Computed values

[r2SCAN on r2SCAN+rVV10 geometries] free-standing (001) slab of polar orthorhombic (Pca21) ZrO₂ with 2 cation layers, polar axis c, bare, faces named by its polarization as cut (remark: not checked against measurements; the film left that phase as it relaxed, and what it became depends on the search): surface excess energy per unit area relative to the parent crystal, averaged over both sides = 1.319 J/m^2, energy above the bulk monoclinic (P21/c) polymorph = 1148.5 meV per cation, E_vac(P+ face) − E_vac(P− face) = 0.00 eV
[r2SCAN+rVV10//rev-vdW-DF2] WO₂F₂* → WOF₂* + O* on W(110) (remark: this method puts whole depositions too far uphill): reaction energy at infinite separation of the adsorbed species = -0.55 eV
[RPBE on r2SCAN geometries] IrAl (Pm3̄m, no. 221), slip by 1/2[11̄1] on the (110) plane (remark: not checked against measurements): GSFE at full slip (normal relaxation only) = 1231 mJ/m²
[LDA on r2SCAN+rVV10 geometries] a free-standing (011) film of 3 cation layers cut from non-polar orthorhombic (Pbcn) HfO2, indexed on a 4.9 × 5.7 × 5.2 Å cell, bare (remark: not checked against measurements): E(parent bulk) − E(monoclinic P21/c bulk) = 184.9 meV per cation
[HSE] monoclinic gallium oxide, pair made of Ti at the Ga position and a Ga vacancy, charge 0, spin 1, on the Ga site with 4 O at a mean 1.84 Å and the Ga site with 4 O at a mean 1.84 Å, about C2h symmetry, nucleus: Ga with 6 O at 1.92 to 2.08 Å, 1.98 Å from the atom with the most spin, mean of 4 alike: ⁶⁹Ga nuclear quadrupole coupling eQV_zz/h = 11.9 MHz, EFG asymmetry parameter η = 0.18, integrated spin magnetization in the atom's Voronoi volume = -0.006 electrons, PAW-sphere s spin population of the atom = -0.005 electrons, p-orbital spin population in the atom's PAW sphere = -0.007 electrons, d-orbital spin population in the atom's PAW sphere = 0.002 electrons
[rev-vdW-DF2//r2SCAN+rVV10] Cu(110) (clean surface), (dimethylamino)trimethylsilane adsorbed, 1.08 nm² cell (remark: this method missed its lab check on desorption): E_ads of the molecule (negative = bound) = -0.92 eV
[transition-state theory on optB88-vdW//r2SCAN+rVV10] amorphous Si3N4 with 4.3 NH2 and 4.3 NH per nm², reaction N-H* + GeCl4 → N-GeCl3* + HCl, 1.16 nm² cell, gas at 10 Pa (remark: r2SCAN+rVV10 missed its lab check on sticking probabilities; its edge-sharing tetrahedra may be unusually reactive; one patch of a glass that a learned potential made; the slab has a lower form): log10 of the reaction probability at 250 °C = -1.5
[HSE] P21/c ZrO₂ with 6.25% of the cations replaced by Lu, charge-balanced by O vacancies at 1.56% site concentration, stress-free, one quasi-random Zr30Lu2O63 cell (remark: not checked against measurements): orientationally averaged ε_∞ = 4.44
[HSE] interstitial H in a stack of monoclinic ZrO2(010) between TiN(001) electrodes, 1.9 Å from the electrode's outer plane at interface 1, 9.2×10¹³ per cm² (remark: one site in one model; the defect moves or rebonds away from this site; not checked against measurements): E_f(E_F,electrode) relative to molecular H₂ = -0.22 eV
[ωB97M-V//ωB97X-D3(BJ)] gaseous Zn(OH)(dmap), name: (1-dimethylamino-2-propoxo)(hydroxo)zinc (remark: not checked against measurements): vertical IE = 8.85 eV, AIE (cation rearranges) = 7.97 eV
[r2SCAN ΔSCF on r2SCAN+rVV10 geometries] clean α-Al₂O₃(0001) slab, surface Al atom (bonded to 3 O, and to C of the adsorbate; 0.4 Å above the adsorbate-free surface's top heavy atom) beside intact adsorbed pyrrole, coverage 0.73 per nm²: Al 2p3/2 binding energy shift relative to the substrate peak = -0.37 eV, ΔBE_initial(Al 2p3/2) vs. substrate peak = -0.53 eV, core-hole screening contribution to the Al 2p3/2 BE shift relative to the substrate signal = 0.16 eV
[LAK ΔSCF on r2SCAN geometries] amorphous In-Ga-Zn oxide (In:Ga:Zn = 10:1:1), In atom (neighbours O at 2.01, 2.09, 2.09, 2.41 and 2.41 Å; nearest metal In at 3.14 Å; 2.48 Å from the defect) at an O vacancy (charge +2; the missing O was bonded to 2 In, 1 Ga and 1 Zn; nearest metals Zn at 1.9 Å, In at 2.3 Å, In at 2.5 Å, Ga at 2.5 Å and Ga at 3.6 Å) (remark: not checked against measurements; a learned potential made the glass; without the cell's charged background, about 0.2 eV higher per unit of positive charge): core-electron binding energy shift ΔCEBE of In 3d from the In mean in the defect-free film = 0.57 eV
[r²SCAN] F_O defect in melt-quenched amorphous InGaZnO₄ (quench rate: 270 K/ps), charge +1, as a fluoride ion, with F bonded to Zn at 2.02 Å, In at 2.04 Å (remark: a learned potential made the glass): ω_max of the defect (harmonic, host fixed) = 487 cm^-1, Bader charge on that F atom = -0.78 e
[scalar-relativistic CCSD(T)] isolated neutral Tc–Ba diatomic system, lowest electronic state found, relative to the separate atoms (remark: not checked against measurements): two-body interaction energy at 0.35 Å separation = 8940.8 eV, two-body interaction energy at 0.4 Å separation = 6173.7 eV, two-body interaction energy at 0.45 Å separation = 4457.3 eV, two-body interaction energy at 0.5 Å separation = 3306.6 eV, two-body interaction energy at 0.7 Å separation = 1088.7 eV, two-body interaction energy at 0.8 Å separation = 661.8 eV
[CCSD(T)//ωB97X-D3(BJ)] loss of Cl⁻ from InCl(OH)₂ on gas-phase electron attachment to leave neutral In(OH)₂ (remark: not checked against measurements): E_th (thermochemical, 0 K) = 0.26 eV
[PBEsol ΔSCF on r2SCAN+rVV10 geometries] bare Rh(111), surface Rh atom (bonded to 9 Rh, and to Cl of the adsorbate; level with the adsorbate-free surface's top heavy atom; one of 3 alike) beside the adsorbed product of the step TiCl4 → TiCl3* + Cl*, coverage 1.01 per nm² (remark: its lab check passed, but had no case like this; the product may have lower forms): binding energy E_b of the rhodium 3d5/2 level with respect to the Fermi energy after calibration to one experimental line = 306.91 eV, Rh 3d5/2 binding energy shift relative to the substrate peak = -0.31 eV